DFT results

Sr2AgF7 in P-1
functional: r2SCAN meta-GGA
volume: 16.6 A^3/atom

MnFeO3 in R3
functional: r2SCAN meta-GGA
volume: 9.9 A^3/atom

LiLuScTaO6 in R3
functional: r2SCAN meta-GGA
shear modulus of elasticity: 70 GPa
Young's modulus E: 179 GPa

Be6AsP3 in P-3m1, (11-21) slab
functional: r2SCAN meta-GGA
surface energy: 0.50 J/m2

bismuth chromite in R3c
functional: r2SCAN meta-GGA
shear modulus of elasticity: 76 GPa
Young's modulus E: 193 GPa

double perovskite LiBa2ReO6
functional: DD-r²SCANH with spin-orbit coupling
DD-r2SCANH minimum direct gap minus fundamental gap: 0.05 eV

BiCu(CO3)2 in P2_1/c
functional: r²SCAN+rVV10
net magnetization: 0.00 μB per atom

YCrNbO7 in P-1
functional: r²SCAN+rVV10
formation energy per atom: -2.78 eV per atom

Cu2CdSiS4 in I-42m
functional: HSE06 hybrid DFT
calculated direct band gap: 2.35 eV
experiment: Cu2CdSiS4 (orthorhombic, Pmn21): band gap = 2.45 eV

NaLi5Ba3Fe3Al3As8P in Pmmn
functional: r2SCAN meta-GGA
net magnetization: 0.00 μB per atom

PtTi2O6 in P-31m
functional: r2SCAN meta-GGA
net magnetization: 0.00 μB per atom

Sc3Zr3Si2P4S24Cl in P1
functional: diffusion Monte Carlo on cohesion (with LDA's fixed nodes, against r²SCAN+rVV10)
change in cohesive energy on going from DFT to diffusion QMC: -0.21 eV per atom

Sb3S4 in Pnma
functional: r²SCAN+rVV10
formation energy per atom: -0.25 eV per atom

YAg3PdO4 in C2/c
functional: r2SCAN meta-GGA
ρ_calc: 7.79 g/cm^3
energy relative to the most stable decomposition products: 169 meV atom⁻¹
cohesive energy per atom: 4.30 eV per atom

copper metaborate in P4_2/mnm
functional: r²SCAN+U
shear modulus of elasticity: 83 GPa
Young's modulus E: 220 GPa

CoNb2N3 in P-62m, Zn as a dilute alloying solute
functional: r2SCAN meta-GGA
solution energy of Zn on the Co site: 0.34 eV
enthalpy of solution of Zn substituting for Co at the solubility limit: 0.72 eV
change in supercell volume on replacing one cobalt atom with zinc: 1.6 Å3

Zn2PdIrS5 in P-1
functional: r²SCAN+rVV10
net magnetization: 0.00 μB per atom

ZrTi2Si in Cmcm
functional: r2SCAN meta-GGA
ρ_calc: 5.03 g/cm^3
energy relative to the most stable decomposition products: 83 meV atom⁻¹
cohesive energy per atom: 5.48 eV per atom
N(E_F): 0.93 per eV per atom

BaAu2S2 in I41/amd
functional: r2SCAN meta-GGA
ρ_calc: 7.30 g/cm^3
cohesive energy per atom: 4.06 eV per atom

Ni4Ge3Si in P2_1/m
functional: r2SCAN meta-GGA
formation energy per atom: -0.31 eV per atom

Zr3Co3Ge2P in P-62m
functional: r2SCAN meta-GGA
net magnetization: 0.00 μB per atom

HgPt2Se3 in P-3m1
functional: r2SCAN meta-GGA
ρ_calc: 10.64 g/cm^3
energy relative to the most stable decomposition products: -47 meV atom⁻¹
cohesive energy per atom: 3.67 eV per atom
N(E_F): 0.12 per eV per atom
experiment: density = 10.9 g/cm³ (jacutingaite, synthetic)

strontium bromide in P4_2/mnm
functional: diffusion Monte Carlo on cohesion (with LDA's fixed nodes, against r²SCAN)
change in cohesive energy on going from DFT to diffusion QMC: 0.06 eV per atom

Ba2YO4 in I4/mmm
functional: r2SCAN meta-GGA
volume: 18.4 A^3/atom

NiGa in P6/mmm, (0001) slab, no spin
functional: r2SCAN meta-GGA
electron work function: 4.57 eV

RaSnWO6 in Pc
functional: r2SCAN meta-GGA
net magnetization: 0.00 μB per atom

NaCa3Mn4Te8 in R-3m
functional: r2SCAN meta-GGA
formation energy per atom: -1.05 eV per atom

NiZnAsBr in P3m1
functional: r²SCAN+rVV10
formation energy per atom: -0.37 eV per atom

Li7Mn9Rh7O32 in Cm
functional: r²SCAN+U
remark: the magnetic order is undecided
net magnetization: 0.49 μB per atom

H-phase Ti2AlN, (10-12) slab
functional: r2SCAN meta-GGA
electron work function: 3.61 eV

SrSc2TiS6 in P21/c
functional: r2SCAN meta-GGA
calculated direct band gap: 0.96 eV

V2Fe3RuBeSi in Pmm2, (100) slab, no spin
functional: r2SCAN meta-GGA
surface energy: 3.21 J/m2